DFT results

short-circuited RuO2(100)/Hf0.5Zr0.5O2(001)/RuO2(100) capacitor with a polar Pca2_1 film and O-terminated electrodes, 8 cation planes thick, ordered alloy, rutile RuO2 strained to fit the film, abrupt single-domain model, polarization counted from cubic fluorite, with 1/2 O added and 1/2 H added for each outermost cation at its top interface, polarized away from the top interface
functional: spin-polarized r²SCAN+rVV10 on geometries relaxed without spin
remark: not checked against measurements; an energy is sensitive to spin; the film became distorted at an interface; the reference film became distorted at an interface; includes any change in the interface's reconstruction
energy change from the stoichiometric interface (relative to O2 and H2 at 0 K, uncorrected): -0.70 eV per OH added

bilayer of α-In2Se3-type Al2Se3 (fourfold side up) on α-In2Se3-type Al2Se3 (fourfold side down) sliding from AbBcA BcAaB to AbBcA CaBbC stacking, sites lettered from the bottom, anions in capitals
functional: rev-vdW-DF2
remark: not checked against measurements; sensitive to the choice of valence shells; a change to the β form may be easier than sliding
sliding barrier (out of AbBcA BcAaB stacking): 21.17 meV per unit cell
sliding barrier per area (out of AbBcA BcAaB stacking): 1.724 meV/Å²
sliding barrier (out of AbBcA CaBbC stacking): 10.59 meV per unit cell

lone Cr adatom at a square-microfaceted A step on Ru(0001)
functional: transition-state theory on RPBE with PBEsol's prefactor
remark: the same calculation in r2SCAN+rVV10 missed its lab check on barriers; functionals disagree on its spin
rate per path of hopping along the step's foot (25 °C): 8500 s⁻¹
rate per path of hopping along the step's foot (100 °C): 490000 s⁻¹
rate per path of hopping along the step's foot (250 °C): 5.1e+07 s⁻¹
rate per path of hopping along the step's foot (400 °C): 6.6e+08 s⁻¹

Ni2Si in Pnma, Rh migration by the vacancy mechanism, on Ni's site, paired with a vacancy of Ni, axes b < a < c
functional: RPBE on r²SCAN geometries
remark: the same calculation in r2SCAN missed its lab check
activation energy of diffusion at a fixed vacancy concentration: 1.02 eV